Calculations on W2Mo2Te5Se3 (space group Pm, monoclinic) with r2SCAN+SOC (remark: doubtful: it includes the strain energy of another functional's geometry) yield an energy of mixing from WMoSe4 and WMoTe4 in the P-6m2 structure of 19.94 meV/atom.